{"formula": "ordered Ga₀.₂Al₀.₈Sb(100)", "sg": "I4̄m2, tetragonal", "case": "6.5 Å slab", "xc": "r2SCAN", "CBM depth below vacuum [eV]": 4.81}
{"formula": "VGaO2", "sg": "R-3m", "case": "(11-20) surface, 5.5 Å film", "xc": "HSE06", "electron work function [eV]": 4.16}
{"formula": "Rh₆WMg", "sg": "P4/mmm, tetragonal", "case": "neutral rhodium monovacancy (site 1 of 2), supercell of 32 atoms", "xc": "r2SCAN", "N(E) within ~0.4 eV of EF [states/eV per atom]": 0.833}
{"formula": "Sn₂GaY₆(101̄0)", "sg": "P6̄2m, hexagonal", "case": "21.3 Å slab", "xc": "r2SCAN+SOC", "electron work function [eV]": 2.95}
{"formula": "β-HgS", "sg": "F-43m", "case": "Ni substituting for Hg, 1 in 16", "xc": "r2SCAN", "a-axis length [Å]": 5.876, "average bond length at the dopant site (4 nearest neighbors) [Å]": 2.254, "volumetric strain based on volume per atom [%]": -2.622}
{"formula": "Ag3In", "sg": "C2/m", "case": "Cd substituting for In, 1 in 8", "xc": "HSE06", "N(E) within ~0.4 eV of EF [states/eV per atom]": 0.269}
{"formula": "ordered Sn₀.₁₂₅Ge₀.₂₅Si₀.₆₂₅", "sg": "Amm2, orthorhombic", "case": "gallium incorporated on the tin sublattice, on 1 of 4 sublattice sites", "xc": "HSE06", "remark": "doubtful: it includes the strain energy of another functional's geometry", "substitution energy E_sub [eV]": 0.01}
{"formula": "CuCo₂Ti₂(100)", "sg": "P4/mbm, tetragonal", "case": "10.0 Å slab", "xc": "HISS", "theoretical band gap [eV]": 0.00}
{"formula": "NbTi₈(001)", "sg": "I4/mmm, tetragonal", "case": "8.0 Å slab", "xc": "r2SCAN", "N(E) within ~0.2 eV of EF [states/eV per atom]": 1.835}
{"formula": "K4ZnSb2", "sg": "R-3m", "case": "(11-20) surface, 11.9 Å film", "xc": "PBEsol", "CBM depth below vacuum [eV]": 2.32}
{"formula": "TiCr2", "sg": "Fd-3m", "xc": "r2SCAN+rVV10", "N(E) within ~0.4 eV of EF [states/eV per atom]": 0.578}
{"formula": "ZnMg₅(101̄0)", "sg": "R32, rhombohedral", "case": "7.7 Å slab", "xc": "r2SCAN", "theoretical band gap [eV]": 0.00}